DFT results

formula; symmetry; method; result
Mo₄ThNa₄O₁₆; I4₁/a; r²SCAN; "effective mass of electrons in the (001) plane 3.4 m0; electron effective mass along [001] 6.8 m0"
TiCe₂K₃Se₆; C2/m; r²SCAN+rVV10; "electron effective mass m_e* at 5° to [10−1] 1.8 m0; m_e* along [101] 2.5 m0; m_e* along b 3.8 m0"
ZnNiPdO4; Imma; r²SCAN+U; "electron effective mass along [001] 0.50 m0; electron effective mass along [100] 0.55 m0; m_e* along b 0.70 m0"
TlAtO₃; R3m; r²SCAN; "effective mass of electrons in the (001) plane 0.40 m0; electron effective mass along [001] 0.37 m0"
CdCl2-type nickel iodide; -; r²SCAN+U+rVV10; "effective mass of electrons in the (001) plane 1.4 m0; electron effective mass along [001] 24 m0"
SnAgH₂F₈; P-1; r²SCAN+rVV10; electron effective mass at 2° from the b axis 45 m0
TiZrCa₂O₆; P2₁/c; r²SCAN; "m_e* along b 1.2 m0; m_e* (⊥ ab) 1.2 m0; electron effective mass along [100] 1.3 m0"
RhRbSeS; R3m; r²SCAN; "effective mass of electrons in the (001) plane 0.34 m0; electron effective mass along [001] 0.66 m0"
MnBiF₅; C2/c; r²SCAN+U; "m_e* (3° from [001]) 0.72 m0; conduction-band effective mass 3° off the bc-plane normal 1.2 m0; m_e* along b 1.9 m0"
SiH₂SeS; P1; r²SCAN+rVV10; "electron effective mass along [100] 0.25 m0; m_e* along b 0.33 m0; m_e* (⊥ ab) 45 m0"
GaSeF; Pnnm; r²SCAN+rVV10; "electron effective mass along [001] 0.20 m0; m_e* along b 0.36 m0; electron effective mass along [100] 0.37 m0"
Y3RuO7; Amm2; r²SCAN; "electron effective mass along [100] 0.48 m0; m_e* along b 1.6 m0; electron effective mass along [001] 2.6 m0"